BeAl₂GeN₄ (space group Pmn2₁, orthorhombic)
functional: r2SCAN meta-GGA
high-frequency dielectric constant ε_∞ (r2SCAN): 4.54

As2O3 (space group P21)
functional: r2SCAN meta-GGA
high-frequency dielectric constant ε_∞ (r2SCAN): 3.65

ScIrS3 (space group R-3)
functional: r2SCAN meta-GGA
high-frequency dielectric constant ε_∞ (r2SCAN): 12.76

Y₂Ti₃O₉ (space group P2₁2₁2₁, orthorhombic)
functional: r2SCAN meta-GGA
high-frequency dielectric constant ε_∞ (r2SCAN): 5.30

PoO(SeO₃) (space group Pmc2₁, orthorhombic)
functional: r2SCAN meta-GGA
high-frequency dielectric constant ε_∞ (r2SCAN): 4.95

GaPSe₂S₂ (space group C2, monoclinic)
functional: r2SCAN meta-GGA
high-frequency dielectric constant ε_∞ (r2SCAN): 5.99

Cd₄InGaAs₂S₄ (space group Cm, monoclinic)
functional: r2SCAN meta-GGA
high-frequency dielectric constant ε_∞ (r2SCAN): 7.15

K3TlZn2Si2Te8 (space group P222)
functional: r2SCAN meta-GGA
high-frequency dielectric constant ε_∞ (r2SCAN): 6.97